| compound | system | method | remark | result |
|---|---|---|---|---|
| Pca2_1 ZrO₂ (011) slab in vacuum (8 cation layers) | polar axis c, with 1 × (O replaced by NH) on each face per 38 Å² cell | r²SCAN+rVV10 | not checked against measurements; it may have no barrier to the lower form; sensitive to the arrangement of H; only metastable; the k-mesh can miss a band edge | electron affinity E_vac − E_C (bulk E_C, surface with positive bound polarization charge) 1.20 eV; depth of the bulk conduction band minimum below the vacuum level of the negative polar face 2.27 eV |
| vacuum-separated HfO₂ (011) slab containing 8 cation planes and constructed from the nonpolar orthorhombic structure (space group Pbcn) | indexed on a 4.9 × 5.7 × 5.2 Å cell, with 3 H2O taken up on each face per 38 Å² cell | r²SCAN+rVV10 | not checked against measurements; sensitive to the arrangement of H; the k-mesh can miss a band edge | EA (bulk band edge, mean of both faces) 1.33 eV |
| P-3m1 hexagonal La₂O₃ (11-20) film, free-standing, 12 cation layers | indexed on a 3.9 × 3.9 × 6.1 Å cell, bare | r²SCAN+rVV10 | not checked against measurements; the k-mesh can miss a band edge | EA (bulk band edge, mean of both faces) 0.14 eV |
| vacuum-separated Hf₀.₅Zr₀.₅O₂ (011) slab containing 8 cation planes and constructed from the nonpolar orthorhombic structure (space group Pbcn) | indexed on a 4.9 × 5.7 × 5.2 Å cell, Hf and Zr in alternate planes, with 2 H2O taken up on each face per 38 Å² cell | one-shot HSE06 on r²SCAN+rVV10 orbitals and geometries | not checked against measurements; it may have no barrier to the lower form; sensitive to the arrangement of H; only metastable; the k-mesh can miss a band edge | depth of the bulk conduction band minimum below the higher of the two surface vacuum levels 1.69 eV; electron affinity (EA) based on the bulk conduction band edge, on the side where the vacuum level is lower 1.57 eV |